Simulation summary

| Crystal | Symmetry | Case | experiment | Method | Remark | Result |
|---|---|---|---|---|---|---|
| Ga₅Ta₃V₃ | P6₃/mmc | - | - | GGA-PBE | - | lattice constant a 8.712 Å; lattice constant c 5.425 Å |
| Ba₂OS | R-3m | +1% (0001) biaxial strain | - | PET-OMat-S (machine-learned potential) | - | energy relative to the unstrained cell 1.528 meV/atom; mean in-plane stress, positive in tension 0.890 GPa |
| NbSi₈Ti₂V | C222 | - | - | LAK | doubtful: it includes the strain energy of another functional's geometry | formation energy -0.4 eV/atom |
| C40 TaSi2 | P6422 | - | - | WC | - | density of states within about 0.2 eV of the Fermi level 0.354 states/eV per atom |
| Li3Ag3Sn2 | Pmm2 | - | - | r²SCAN | - | calculated band gap 0.0 eV |
| Be₃CdS₃Se | R3m | cell parameters taken from Be₃ZnS₃Se | - | GGA-PBEsol | without LO-TO splitting | highest zone-center phonon 663 cm-1 |
| InS | C2/m | - | - | PBE+D3(BJ) | - | shear modulus (Hill average) 19.96 GPa; Young's modulus (Hill average) 50.66 GPa; Poisson's ratio (Hill average) 0.269 |
| Rb2O6IBr | R3m | +1.5% biaxial strain in the (10-10) plane, other dimensions held | - | GGA-PBEsol | - | calculated smallest direct gap 3.261 eV |
| Al₃As₂Sb | P3m1 | +1% (0001) biaxial strain, out-of-plane dimension fixed | - | GGA-PBEsol | - | calculated band gap 0.3 eV |
| MoN₂W | Cm | - | - | GGA-PBEsol | - | density of states within about 0.4 eV of the Fermi level 0.388 states/eV per atom |
| NbO₆SbTi | P-1 | +1% (001) biaxial strain | - | GGA-PBEsol | doubtful | electron effective mass 1.79 m_e |
| marcasite-type ruthenium diantimonide | - | - | - | r²SCAN | - | bulk modulus 127 GPa |
| δ-hafnium nitride | - | - | bulk modulus = 306 GPa (rock salt) | GGA-PBE | - | bulk modulus 270 GPa |
| Sn5SSe2Te2 | Imm2 | +2% biaxial strain in the (100) plane | - | GGA-PBE | - | energy relative to the unstrained cell 4.606 meV/atom; mean in-plane stress, positive in tension 1.158 GPa |
| palladium (Pd) | Fm-3m | - | shear modulus = 44.1 GPa (polycrystal, 293 K), Young's modulus = 121 GPa (fcc, 293 K, dynamic), C11 = 234.1 GPa (0 K, adiabatic), C12 = 176 GPa (cubic, single crystal, 298 K, adiabatic) | GGA-PBE | - | density of states within about 0.2 eV of the Fermi level 2.228 states/eV per atom; mean Fermi velocity 2.760 10⁵ m/s; shear modulus (Hill average) 43.15 GPa; Young's modulus (Hill average) 119.3 GPa; elastic constant C11 201.0 GPa; elastic constant C12 153.0 GPa |
| Al₄SSe₃ | P3m1 | - | - | PBE+D3(BJ) | - | electron effective mass 0.68 m_e |